Calculated properties

- LiAl(CO3)2 (R-3): DFT-r2SCAN magnetization M 0.00 μ_B/atom
- NiRb2F4 (I4/mmm): DFT-r2SCAN magnetization M 0.00 μ_B/atom